Computed values

Ba5Al2Ge7 in C2/m by r2SCAN (remark: metallic, and in good metals electrons carry most of the heat) -> Pugh's ratio B/G 1.47, compressional wave velocity 3.92 km s⁻¹, transverse sound velocity 2.34 km s⁻¹, average elastic wave velocity vm 2.59 km s⁻¹, Debye characteristic temperature 251 K, κL,min 0.51 W/m-K
Cr4RhIr in F-43m by r2SCAN (remark: metallic, and in good metals electrons carry most of the heat) -> Pugh's ratio B/G 2.02, compressional wave velocity 6.46 km s⁻¹, transverse sound velocity 3.53 km s⁻¹, average elastic wave velocity vm 3.94 km s⁻¹, Debye characteristic temperature 510 K, κL,min 1.4 W/m-K
Hf4AuIn in P4/mmm by r2SCAN (remark: metallic, and in good metals electrons carry most of the heat) -> Pugh's ratio B/G 1.97, compressional wave velocity 3.82 km s⁻¹, transverse sound velocity 2.10 km s⁻¹, average elastic wave velocity vm 2.34 km s⁻¹, Debye characteristic temperature 252 K, κL,min 0.58 W/m-K
YPt5Ga2 in Immm by r2SCAN (remark: metallic, and in good metals electrons carry most of the heat) -> Pugh's ratio B/G 3.25, compressional wave velocity 4.14 km s⁻¹, transverse sound velocity 1.93 km s⁻¹, average elastic wave velocity vm 2.18 km s⁻¹, Debye characteristic temperature 252 K, κL,min 0.67 W/m-K
HfFeAl5 in P4/mmm by r2SCAN (remark: metallic, and in good metals electrons carry most of the heat) -> Pugh's ratio B/G 1.36, compressional wave velocity 6.34 km s⁻¹, transverse sound velocity 3.86 km s⁻¹, average elastic wave velocity vm 4.27 km s⁻¹, Debye characteristic temperature 504 K, κL,min 1.2 W/m-K
In6Ge2IrO8 in Fm-3m by r2SCAN (remark: metallic, and in good metals electrons carry most of the heat) -> Pugh's ratio B/G 2.79, compressional wave velocity 4.95 km s⁻¹, transverse sound velocity 2.44 km s⁻¹, average elastic wave velocity vm 2.74 km s⁻¹, Debye characteristic temperature 329 K, κL,min 0.89 W/m-K
Ca3PtGa3Ge2 in P-62m by r2SCAN (remark: metallic, and in good metals electrons carry most of the heat) -> Pugh's ratio B/G 1.44, compressional wave velocity 4.75 km s⁻¹, transverse sound velocity 2.85 km s⁻¹, average elastic wave velocity vm 3.15 km s⁻¹, Debye characteristic temperature 345 K, κL,min 0.79 W/m-K
LaMn2B2 in I4/mmm by r2SCAN (remark: metallic, and in good metals electrons carry most of the heat) -> Pugh's ratio B/G 1.90, compressional wave velocity 5.65 km s⁻¹, transverse sound velocity 3.14 km s⁻¹, average elastic wave velocity vm 3.50 km s⁻¹, Debye characteristic temperature 427 K, κL,min 1.1 W/m-K
Li4Ca3Si2N6 in C2/m by r2SCAN -> Pugh's ratio B/G 1.37, compressional wave velocity 8.57 km s⁻¹, transverse sound velocity 5.21 km s⁻¹, average elastic wave velocity vm 5.76 km s⁻¹, Debye characteristic temperature 769 K, κL,min 2.1 W/m-K
Nb6PtIn in Pm-3 by r2SCAN (remark: metallic, and in good metals electrons carry most of the heat) -> Pugh's ratio B/G 2.60, compressional wave velocity 5.31 km s⁻¹, transverse sound velocity 2.68 km s⁻¹, average elastic wave velocity vm 3.00 km s⁻¹, Debye characteristic temperature 342 K, κL,min 0.87 W/m-K
LaRuPdSi2 in I-4m2 by r2SCAN (remark: metallic, and in good metals electrons carry most of the heat) -> Pugh's ratio B/G 1.61, compressional wave velocity 5.61 km s⁻¹, transverse sound velocity 3.27 km s⁻¹, average elastic wave velocity vm 3.63 km s⁻¹, Debye characteristic temperature 413 K, κL,min 0.99 W/m-K
Sr2Ag7Al3 in P2/m by r2SCAN (remark: metallic, and in good metals electrons carry most of the heat) -> Pugh's ratio B/G 2.20, compressional wave velocity 4.13 km s⁻¹, transverse sound velocity 2.20 km s⁻¹, average elastic wave velocity vm 2.46 km s⁻¹, Debye characteristic temperature 266 K, κL,min 0.63 W/m-K